A Ga atom (bonded to 5 O; 3.84 Å from the defect) at an O vacancy holding one H (charge -1; as H on metal; the missing O was bonded to 1 In, 1 Ga and 1 Zn; nearest metals In at 1.8 Å, Zn at 2.1 Å, Ga at 2.3 Å, In at 3.2 Å and In at 3.3 Å) in amorphous In-Ga-Zn oxide (In:Ga:Zn = 2:3:1) was studied in HSE06 on r2SCAN geometries (remark: such values missed their lab check; a learned potential made the glass; it may ionize in a larger cell; metals trap two of the electrons, and in HSE06 such forms are almost never as stable as charge +1; includes a lasting rearrangement of the glass), where its ⁷¹Ga C_Q equals -12.3 MHz.

Within LAK on r2SCAN geometries, a Ga atom (bonded to 5 O; 3.41 Å from the defect) at an O vacancy with two H 3.5 and 4.1 Å away (charge 0; as two H on metals; the missing O was bonded to 1 In and 2 Ga; the metals nearest to the vacant site are Ga at 2.0 Å, In at 2.0 Å, Ga at 2.3 Å, In at 3.0 Å and In at 3.5 Å) in amorphous In-Ga mixed oxide with a molar In-to-Ga ratio of 1:2 (remark: such values missed their lab check; a learned potential made the glass) is found to have a ⁷¹Ga C_Q of -15.0 MHz.

A Ga atom (bonded to 4 O at 1.82 to 1.92 Å) in amorphous Ga-Zn mixed oxide with a molar Ga-to-Zn ratio of 1:1 (pristine structure from quench run 6) was studied in HSE06 on r2SCAN geometries (remark: such values missed their lab check; a learned potential made the glass), where its ⁷¹Ga C_Q equals -19.0 MHz.

Within HSE06 on r2SCAN geometries, a Ga atom (bonded to 5 O; to 4 O without the defect; 3.16 Å from the defect) at an O vacancy with two H 4.0 and 5.8 Å away (charge +2; as one H on metal and a hydroxyl; the missing O was bonded to 3 Ga; the metals nearest to the vacant site are Ga at 2.1 Å, Ga at 2.2 Å, Ga at 2.6 Å, Ga at 2.8 Å and Ga at 3.0 Å) in amorphous In-Ga mixed oxide with a molar In-to-Ga ratio of 1:5 (remark: such values missed their lab check; a learned potential made the glass; includes a lasting rearrangement of the glass) is found to have a ⁷¹Ga C_Q of -22.3 MHz.